Calculated properties

Calculations on Cd2SeTe (space group Pmn21) (+6.75% shear strain between [001] and [100]) with r2SCAN yield a strain-induced change in total energy of 5.465 meV per atom and a shear stress component of 0.807 GPa. Calculations on CoPdNi (space group P3m1) (-1.5% biaxial strain in the (11-20) plane) with MACE-MPA-0 (machine-learned potential) yield a strain-induced change in total energy of 6.331 meV per atom and an average in-plane stress (tensile positive) of -5.404 GPa. Calculations on Nb7MoN8 (space group Pmm2) (biaxially strained by +0.8% in the (010) plane) with PET-OMat-S (machine-learned potential) yield a strain-induced change in total energy of 2.677 meV per atom and an average in-plane stress (tensile positive) of 5.011 GPa. With WC, we obtain for oldhamite (CaS) (+2% strain applied along the [001] axis) (remark: doubtful: it includes the strain energy of another functional's geometry) a strain-induced change in total energy of 6.001 meV per atom. Calculations on a two-dimensional (2D) nanosheet of WSSe (strained +2.4% along both in-plane axes) with PBE yield a strain-induced change in total energy of 17.09 meV per atom and an average in-plane stress (tensile positive) of 3.566 N/m. Calculations on LiCo2GaO4 (space group C2/m) ((001) in-plane biaxial strain of +3%, no out-of-plane cell relaxation) with r2SCAN yield a strain-induced change in total energy of 17.20 meV per atom and an average in-plane stress (tensile positive) of 8.636 GPa. With PET-MAD-S 1.6 (machine-learned potential), we obtain for ScGaAl2N4 (space group P-42m) (+1.6% biaxial strain in the (001) plane) a strain-induced change in total energy of 3.976 meV per atom and an average in-plane stress (tensile positive) of 3.338 GPa. Calculations on Cu2ZrP2 (space group P-3m1) (+2.4% uniaxial strain along [0001]) with PET-OMAD-S (machine-learned potential) yield a strain-induced change in total energy of 4.348 meV per atom and an axial stress under uniaxial loading (tensile positive) of 3.799 GPa. With SevenNet-0+D3(BJ) (machine-learned potential), we obtain for ordered GaSe0.5S0.5 (space group P3m1) (+2% strain applied along the [1-100] axis) a strain-induced change in total energy of 1.784 meV per atom and an axial stress under uniaxial loading (tensile positive) of 1.252 GPa. With PBEsol, we obtain for Cd5Sn (space group R32) (biaxially strained by +1% in the (0001) plane) (remark: doubtful) a strain-induced change in total energy of -0.437 meV per atom. Calculations on LaGaSc2O6 (space group R3) (biaxially strained by -1.2% in the (10-10) plane) with PBE yield a strain-induced change in total energy of 2.615 meV per atom and an average in-plane stress (tensile positive) of -2.899 GPa. Calculations on FePtNi6 (space group Pmm2) (biaxially strained by +0.5% in the (001) plane) with EAM (force field) yield a strain-induced change in total energy of 0.482 meV per atom and an average in-plane stress (tensile positive) of 1.354 GPa.